F on O's site in amorphous InGaZnO4, at an O site originally bonded to Zn at 1.97 Å, Ga at 2.01 Å, In at 2.11 Å, In at 2.54 Å / DD-PBE0 (remark: a learned potential made the glass; not checked against measurements; one site in one model) / energy of reaction of ½F$_2$ with the oxygen vacancy of charge 0 to give a filled site of charge +1 (Fermi level at the bottom of the conduction band, negative if energetically favourable): -4.18 eV / energy of reaction of ½F$_2$ with the oxygen vacancy of charge +2 to give a filled site of charge +1 (Fermi level at the bottom of the conduction band, negative if energetically favourable): -5.40 eV